Computed values

TaNbO5 (Pmc21), -1.5% equibiaxial strain in (001) by PET-OMAD-S (machine-learned potential) -> volume per atom 16.9 Å³ per atom
Sr2TiSnO6 (P4mm) by GGA-PBE -> calculated E_gap 3.18 eV
TaNbVN3 (P-6m2), P-6m2 ordered phase, 0% dissimilar pairs by revPBE (remark: doubtful: it includes the strain energy of another functional's geometry) -> energy difference ΔE with respect to the P3m1 ordered configuration 2.152 meV atom⁻¹
Sr2PdTeO6 (I4/m) by GGA-PBEsol -> density ρ 6.331 g/cc, avg. NN distance rNN 2.097 Å, lattice parameter a 5.391 Å, c-axis length 9.118 Å, average nearest-neighbor distance at the 6-coordinate Pd site 2.216 Å
K3BiO3 (P213), -2.25% equibiaxial strain in (111) by PET-OMAD-S+D3(BJ) (machine-learned potential) -> elastic strain energy 2.153 meV atom⁻¹, direction-averaged in-plane stress σip (positive for tension) -0.815 GPa
ScAlN2 (P4/mmm) by GGA-PBEsol -> polycrystalline shear modulus in the Voigt-Reuss-Hill approximation 178.1 GPa, E_VRH 423.4 GPa, c11 487.7 GPa, c12 64.07 GPa, c13 132.9 GPa
NbWS4 (Cm), +1.2% equibiaxial strain in (100) by PBE+D3(BJ) -> electronic density of states near the Fermi level (within about 0.2 eV) 0.436 states/eV per atom, elastic strain energy 3.963 meV atom⁻¹, direction-averaged in-plane stress σip (positive for tension) 3.098 GPa
Ge2TeSe (Pmc21) by GLLB-SC -> effective mass of electrons 0.22 m_e
Cd3S2Se (P2/m), -2.4% biaxial (001) strain at constant perpendicular cell length by PET-MAD-S 1.6 (machine-learned potential) -> elastic strain energy 13.76 meV atom⁻¹, direction-averaged in-plane stress σip (positive for tension) -4.612 GPa
CuSbCl4 (P2/m) by DFT-LDA -> calculated direct gap Eg,dir 1.045 eV
InAl5P6 (Pmm2), in the unit cell of InAl5As6 by GGA-PBEsol -> B0 51 GPa
NbW3S8 (Pmm2), in the unit cell of NbW3Se8 by optB88-vdW -> electronic density of states near the Fermi level (within about 0.4 eV) 0.281 states/eV per atom
SrPt3O6 (Cmmm) by MACE-MPA-0 (machine-learned potential) (remark: without LO-TO splitting) -> ω_max(Γ) 593 cm^-1
Pb2RuNbO6 (P4/mmm), +1% biaxial strain in the (001) plane by GGA-PBE -> electronic density of states near the Fermi level (within about 0.2 eV) 0.294 states/eV per atom, spin polarisation near the Fermi level -52.72 %, maximum local spin moment 0.835 μB, elastic strain energy 2.587 meV atom⁻¹, direction-averaged in-plane stress σip (positive for tension) 3.403 GPa
In3AlN4 (Pm), +2% uniaxial strain along [100] by PET-OMAD-S (machine-learned potential) -> elastic strain energy 3.920 meV atom⁻¹, stress along the uniaxial loading direction (positive for tension) 4.410 GPa
In2Ga2Al3As7 (I-4m2) by GGA-PBEsol -> volume per atom 24.3 Å³ per atom